1. gas-phase DEA channel Al(CF3)3 + e⁻ → Al(CF3)2 + CF3⁻: PBE0-D3(BJ)//ωB97X-D3(BJ) (remark: not checked against measurements) thermochemical reaction threshold ΔE(0 K) 1.47 eV
2. amorphous Si3N4 film surface with NH2 and NH site densities of 4.3 and 4.3 nm⁻², respectively, reaction Ru(PhEt)(Et-chd) → Ru(PhEt)* + Et-chd (Ru(PhEt)(Et-chd) = (1-ethyl-1,4-cyclohexadiene)(ethylbenzene)ruthenium), at a gas pressure of 10 Pa, in a 1.16 nm² simulation cell: transition-state theory on rev-vdW-DF2//r2SCAN+rVV10 (remark: this method missed its lab check on sticking probabilities; a lower path may exist; an approximate top, which may be no true saddle; crowded by its periodic images; its edge-sharing tetrahedra may be unusually reactive; one patch of a glass that a learned potential made; the slab has a lower form) Arrhenius parameter Ea for the rate constant from the adsorbed state at 250 °C 2.37 eV, log10 of the forward rate constant from the adsorbed state (s⁻¹) at 250 °C -7.8
3. splitting of adsorbed SiHF2 into adsorbed SiHF and one fluorine adatom on the silicon-terminated (10-11) plane of hexagonal MoSi2: rev-vdW-DF2 stretched Si-F bond length in the TS geometry (bond breaking) 1.71 Å, modulus of the imaginary harmonic frequency of the transition structure on a rigid slab 30 cm-1, net adsorbate charge at the transition state from Bader analysis -0.33 e, ZPE correction to Ea,fwd 0.01 eV
4. F2 adsorbed on α-quartz SiO2(0001) with 9.7 geminal silanols per nm², coverage 0.70 per nm², reacted: split into OHF (with OH from the surface, unbound) and F (on Si), 1 F-F bond opened: r2SCAN+rVV10 (remark: this method missed its lab check; other products may be lower) adsorption energy of the reacted state relative to the gas-phase molecule (negative if exothermic) -1.86 eV
5. interstitial F at the Σ3 (112)[1-10] symmetric tilt grain boundary in L12 Al3Sc, 1.64 nm² per solute atom: r²SCAN (remark: not checked against measurements; the host has moments that may be an artifact; the cut leaves faces that lie above the crystal's plain ones) Rice-Wang change in work of separation per solute atom, solute at its most stable site on either fracture surface (negative if embrittling) -2.08 eV, ΔW_sep per unit area with the solute on its preferred fracture surface, at the most stable site -0.20 J/m², ΔE_seg,surf vs interstitial site in bulk Al3Sc, most stable site on either fracture surface, negative if bound -3.22 eV
6. 4H-SiC (P63mc) with Ge on 6.25% of the C sites (3.0×10²¹ cm⁻³), periodic array of neutral dopants, site beside 4 Si (hexagonal), at the undoped r2SCAN lattice, site symmetry 3m, no spin-orbit coupling: r²SCAN (remark: not checked against measurements; another form is close in energy, and other methods may prefer it; the valence band edge is ill-defined) calculated mean energy of the lowest impurity band in the gap (above the valence band edge) 0.18 eV, calculated bottom of the lowest impurity band in the gap (above the valence band edge) -0.23 eV, calculated top of the lowest impurity band in the gap (above the valence band edge) 1.51 eV, filling of the lowest impurity band in the gap 100 %, share on Ge of the lowest impurity band in the gap 29 %, share on Ge's neighbors of the lowest impurity band in the gap 22 %
7. the gas-phase reaction Y(OEt)3 → YH(OEt)2 + MeCHO: r2SCAN-D4//PBE0-D3(BJ) (remark: not checked against measurements) heat of reaction at 298 K (ΔH, negative if exothermic) 245.1 kJ mol⁻¹
8. 4H-SiC [P63mc], Ir on Si's site, on the hexagonal site of Si, net spin 2 μB at charge -1 and 3 μB at charge -2: r²SCAN (remark: such energies were too low in their lab check) optical ionization energy (vertical) for electron detrapping from charge -2 0.42 eV, classical (Franck-Condon) emission energy for radiative hole capture at charge -2 2.18 eV
9. bulk crystalline SnO2 [P42/mnm], etch reaction SnO2(s) + 4 Hacac(g) → Sn(acac)4(g) + 2 H2O(g): HSE06-D3(BJ)//r2SCAN+rVV10 (remark: only r2SCAN+rVV10 has a lab check's verdict) net reaction energy per atom removed 1.51 eV
10. self-trapped hole center in the peroxide configuration (q = +2) in amorphous In-Ga-Zn oxide (2:1:2 cation ratio), within a few Å of a VBM O site, initial bond lengths: O–Zn 1.98 Å, O–In 2.13 and 2.14 Å: HSE06 (relaxed in HSE06) (remark: a learned potential made the glass; not checked against measurements, and a related check on crystals missed; one site in one model) (2+/0) CTL below the CBM 1.12 eV, (2+/0) CTL above the VBM 1.32 eV
11. SiH3(NMe2) adsorbed on bare β-Ga2O3(010), adsorbed as the whole molecule, 0.73 per square nanometre: rev-vdW-DF2//r2SCAN+rVV10 (remark: not checked against measurements; the surface is metastable, as it has a lower form; at best metastable, as a reacted form is lower in r2SCAN+rVV10) adsorbate binding energy Eb (more negative = stronger binding) -2.18 eV
12. the aqueous cleavage of the Si-N bond of Si(SiH3)(NH2)2-NHSiH3 (a cluster model of silicon-rich nitride) by HF with H3O⁺, 3 further explicit waters, etchant at 1 mol/L, its parts already together, associative path: r2SCAN-D4/SMD//B3LYP-D4 (remark: this method missed its lab check; in ωB97M-V/SMD it lies below a neighboring minimum, so is no barrier from that side) Gibbs free energy change at 25 °C from the separated reactants to transition state 1 (Si-F bond-forming step) -15.7 kJ mol⁻¹, Gibbs energy ΔG of transition state 3 (hydrogen transfer step) with respect to infinitely separated reactants at 25 °C -73.9 kJ mol⁻¹
13. wurtzite GaN:Sc with 25% cation substitution and Sc columns running along the c axis, σ = 0, Ga36Sc12N48 cell, uniform +P → layered hexagonal → −P switching: LDA (remark: the same calculation in r2SCAN+rVV10 missed its lab check; real films switch at far lower fields) ideal coercive field from the steepest point of the switching energy profile, forward 27.6 MV/cm, intrinsic coercive field for backward switching, from the steepest slope of the energy path 27.6 MV/cm
14. vacancy of Pb paired with a vacancy of O at the 180° domain wall on (100) in tetragonal PbTiO3, with a and b clamped to SrTiO3, charge 0, defect at (0, 0, 0) and (-0.5, -0.5, 0) of the non-polar parent's cell, one defect per 65 Å² of wall: PBEsol on r2SCAN+rVV10 geometries (remark: not checked against measurements; the defect partly reverses its neighbours) binding energy between defect and domain wall, Eb > 0 for attraction 0.394 eV, abs(E_domain 1 − E_domain 2) of the defect 0.001 eV
15. wurtzite GaN, Ga_N center, charge +4, atom: Ga with 4 N at 2.12 to 2.70 Å and 3 Ga at 2.43 to 2.52 Å, part of the defect: r²SCAN Ga Bader charge q (ground state) 0.61 e, Δq_Bader(Ga) relative to the pristine bulk -1.00 e
16. Ag_5 cluster on the clean Ti-terminated TiN(111) surface, lowest-energy structure found, unreacted with the surface: r2SCAN+rVV10 (remark: this method missed its lab check; a larger cell may hold a lower, longer shape; the program warned about an electronic state; the slab's magnetism may be an artefact) energy to remove one atom from the cluster as an isolated adatom 0.27 eV